COS adsorbate on the (101) surface of α-cristobalite SiO2 bearing 2.4 Me3SiO– and 2.4 OH groups per nm², associative (non-dissociative) adsorption at 0.61 nm⁻² by r²SCAN+rVV10 (remark: one of several forms of this termination; at best metastable, as a reacted form is lower in r2SCAN+rVV10) → E_def,surf 0.02 eV, adsorbate distortion energy 0.00 eV, interaction energy (E_int) of the distorted fragments, adsorbate and surface -0.36 eV, nonlocal vdW term of the adsorption energy -0.23 eV, ΔZPVE upon adsorption 0.01 eV, highest adsorbate harmonic frequency 2096 cm-1